Calculated properties

LAK on r2SCAN geometries predicts that an O atom (bonded to 3 In at 2.10 to 2.14 Å) in amorphous InGaZnO4 generated with a cooling rate of 3 K/ps (pristine, quenched model 4) (remark: such values missed their lab check; a learned potential made the glass) has a quadrupole coupling C_Q of ¹⁷O of 3.90 MHz.